Simulation summary

An O atom (bonded to 2 Ga and 1 Zn; 3.64 Å from the defect) at an O vacancy (charge +2; the missing O was bonded to 1 In and 2 Zn; nearest metals Zn at 2.6 Å, Zn at 2.7 Å, In at 3.1 Å, Zn at 3.5 Å and Ga at 3.6 Å) in amorphous InGaZnO4 quenched at 270 K/ps was studied in HSE06 on r2SCAN geometries (remark: such values missed their lab check; a learned potential made the glass; includes a lasting rearrangement of the glass), where its quadrupole coupling C_Q of ¹⁷O equals 4.33 MHz.